Calculated properties

gas-phase dissociative electron attachment e⁻ + WO(OMe)2 → W(OMe)2⁻ + O; B2GP-PLYP-D3(BJ)//ωB97X-D3(BJ) (remark: not checked against measurements); thermochemical onset at 0 K: 7.67 eV
gas-phase dissociative electron attachment e⁻ + TiCp(OMe) → TiCp⁻ + OCH3; ωB97M-V//ωB97X-D3(BJ) (remark: not checked against measurements; a ground state's spin is unsure); thermochemical onset at 0 K: 4.45 eV
formation of rearranged CHF₂CF₂O⁺ from CF₃CH₂OCF₂CHF₂ by electron impact in the gas phase (other products: CF₃CH₂ + 2e⁻), parent molecule: 1,1,2,2-tetrafluoroethyl 2,2,2-trifluoroethyl ether; B2GP-PLYP-D3(BJ)//ωB97X-D3(BJ) (remark: this method's mean absolute error is over its lab check's limit); thermochemical onset at 0 K: 11.25 eV
gas-phase dissociative electron attachment e⁻ + CoCp(C2H4)2 → CoCp(C2H4)⁻ + C2H4; B2GP-PLYP-D3(BJ)//ωB97X-D3(BJ) (remark: not checked against measurements; the double hybrid and the other functionals disagree; spin-contaminated); thermochemical onset at 0 K: 1.09 eV
appearance of Cl⁺ from gaseous SnCl₃(NC₄H₈) under electron impact (co-products: SnCl₂(NC₄H₈) + 2 e⁻), ligand: pyrrolidino; B2GP-PLYP-D3(BJ)//ωB97X-D3(BJ) (remark: not checked against measurements); thermochemical onset at 0 K: 16.00 eV
the gas-phase dissociative electron attachment e⁻ + Zr(NH2) → Zr + NH2⁻; B2GP-PLYP-D3(BJ)//ωB97X-D3(BJ) (remark: not checked against measurements; a ground state's spin is unsure; spin-contaminated; an atom's spin-orbit lowering may be too small); thermochemical onset at 0 K: 3.28 eV
formation of the ion–neutral complex ClO₂F⁺ from ClO₃F by electron impact in the gas phase (other products: O + 2e⁻); ωB97M-V//ωB97X-D3(BJ) (remark: not checked against measurements); thermochemical onset at 0 K: 14.66 eV
electron-attachment-induced cleavage of vapor-phase GeH₂Cl₂ into neutral GeH₂Cl and the atomic chlorine anion; CCSD(T)//ωB97X-D3(BJ) (remark: not checked against measurements); thermochemical onset at 0 K: 0.56 eV